At the DFT-PBE level, MgCdZn2O4 [Amm2] (+1.5% uniaxial strain along [010]) shows a longest distance from Cd to its first shell of neighbours of 2.255 Å and a mean transverse strain of -0.426 %.
According to DFT-PBE, Mg$_2$Cd$_3$STe$_4$ [Cm] (uniaxial strain ∥ [010]: -0.8%) has a longest distance from Cd to its first shell of neighbours of 2.868 Å and a mean transverse strain of 0.272 %.
At the DFT-PBEsol level, SrIrCd$_4$ [Pmma] ((001) plane strained biaxially by +1.5%) shows a longest distance from Cd to its first shell of neighbours of 3.558 Å and a strain normal to the (001) plane of -1.489 %.
According to DFT (r2SCAN), Cd$_4$HfSnO$_8$ [P2/m] (pressure: 2.5 GPa) has a longest distance from Cd to its first shell of neighbours of 2.543 Å and a change in volume of -1.561 %.
At the DFT-PBEsol level, CdZn$_3$Te$_4$ [Cm] ((001) plane strained biaxially by -2.25%) shows a longest distance from Cd to its first shell of neighbours of 2.770 Å and a strain normal to the (001) plane of 2.277 %.
At the DFT (r2SCAN) level, CdZnSn$_4$O$_{10}$ [Amm2] ((010) plane strained biaxially by +1%) shows a longest distance from Cd to its first shell of neighbours of 2.480 Å and a strain normal to the (010) plane of -0.982 %.
At the DFT (r2SCAN) level, CdSnSi$_2$O$_6$ [C2/c] ((001) plane strained biaxially by -1.2%) shows a longest distance from Cd to its first shell of neighbours of 2.392 Å and a strain normal to the (001) plane of 0.670 %.
According to DFT-PBEsol, Mg2CdO3 [C2/m] (+0.75% biaxial strain in the (100) plane) has a longest distance from Cd to its first shell of neighbours of 2.347 Å and a strain normal to the (100) plane of -0.621 %.
At the DFT-PBEsol level, Cd$_3$In$_2$SnO$_8$ [Cm] ((010) plane strained biaxially by -0.8%) shows a longest distance from Cd to its first shell of neighbours of 2.246 Å and a strain normal to the (010) plane of 1.016 %.
At the DFT-PBEsol level, CdZnW$_2$O$_8$ [P2] ((100) plane strained biaxially by +1.6%) shows a longest distance from Cd to its first shell of neighbours of 2.345 Å and a strain normal to the (100) plane of -1.615 %.
According to DFT (r2SCAN), CdZn$_3$S$_2$Te$_2$ [Cmm2] ((010) plane strained biaxially by -1%) has a longest distance from Cd to its first shell of neighbours of 2.747 Å and a strain normal to the (010) plane of 0.797 %.
According to DFT-PBEsol, CdHg2Te3 [Imm2] (-1.2% biaxial strain in the (001) plane) has a longest distance from Cd to its first shell of neighbours of 2.809 Å and a strain normal to the (001) plane of 1.659 %.